Crystal & Space group & System & Method & Remark & Result \\
\hline
polar orthorhombic Hf$_{0.5}$Zr$_{0.5}$O$_2$(111) thin film (space group Pca2_1) with platinum (111) top and bottom electrodes shorted together & - & 6 cation planes thick, ordered alloy, fcc Pt strained to fit the film, abrupt single-domain model, polarization counted from cubic fluorite, with 1/2 O removed for each outermost cation at its top interface, polarized toward the top interface & r2SCAN+rVV10 & not checked against measurements; an electrode reconstructed; an electrode reconstructed in the reference capacitor; includes any change in the interface's reconstruction & reduction energy of the stoichiometric interface (relative to O$_2$ at 0 K, uncorrected) 2.72 eV per O removed \\
monoclinic HfO2 & P21/c & Ca on Hf's site next to N on O's site, charge -2, spin 1/2, on the O site with 4 Hf at a mean 2.20 Å, about C1 symmetry, nucleus: Ca with 6 O at 2.18 to 2.36 Å and 1 N at 2.48 Å, part of the defect, 2.48 Å from the atom with the most spin & r2SCAN on HSE06 geometries & the isotropic part lacks core polarization & isotropic ⁴³Ca hyperfine coupling a -7.25 MHz; anisotropic ⁴³Ca hyperfine constant b (A∥ = a + 2b) -2.76 MHz \\
TaB$_2$ & P6/mmm & Zn replacing Ta (ZnTa) & r2SCAN & not checked against measurements; the ideal crystal is unstable in this method & Zn impurity formation energy, referenced to bulk Zn and bulk Ta 2.70 eV \\
HBr/hexagonal La$_2$O$_3$(0001) at 5.8 HBr nm⁻², from the clean surface & - & A = 1.20 nm² per surface cell & r2SCAN+rVV10 & a rebuilt layer, which a real surface needn't reach & no. of broken back bonds (whole cell) 10 \\